Simulation summary

Q: What does r²SCAN with hybrid band edges give for the MoSe2 monolayer/Nb2O5 interface (remark: a learned potential made the glass; this method failed its lab check)?
A: The electron barrier height is -0.175 eV and the hole barrier height is 3.644 eV.

Q: What does r2SCAN meta-GGA give for a Nb2Se3/3C-SiC(100) Schottky contact?
A: The interface energy is 3.20 J/m^2.